Simulation summary

| Compound | System | Functional | Remark | Net s spin on the atom (in its PAW sphere) [electrons] | Net p spin on the atom (in its PAW sphere) [electrons] | Net d spin on the atom (in its PAW sphere) [electrons] |
|---|---|---|---|---|---|---|
| InGaZnO₄ (amorphous, low density, 5.53 g/cm³) | Zn atom (neighbours O at 1.87, 1.91 and 1.92 Å; H at 1.76 Å; nearest metal Zn at 2.81 Å; 1.76 Å from the defect) at interstitial H (charge 0; as H on metal; nearest metals Zn at 1.7 Å, Zn at 1.8 Å, Ga at 2.6 Å, Ga at 3.3 Å and Zn at 3.3 Å) | r2SCAN | a learned potential made the glass; this form is never the stable one in HSE06 | -0.008 | 0.007 | 0.055 |